Calculated properties

bare Si(111), with adatoms and rest atoms (2×2), surface Si atom (bonded to 3 Si, and to Si of the adsorbate; 1.0 Å below the adsorbate-free surface's top heavy atom) beside reacted SiMe3Cl (split into C3H9Si (on Si) and Cl (on Si)), coverage 0.65 per nm²; r²SCAN ΔSCF on r²SCAN+rVV10 geometries (remark: its lab check passed, but had no case like this; the real surface's full reconstruction is left out; other products may be lower); E_B(Si 2p3/2) (adsorbate-free surface E_vac = 0, calibrated to one experimental line) 103.92 eV; Si 2p3/2 core-level shift with respect to the substrate line -0.15 eV; initial-state component of the Si 2p3/2 binding energy shift with respect to the substrate line -0.31 eV; ΔBE_final(Si 2p3/2) vs. substrate peak 0.16 eV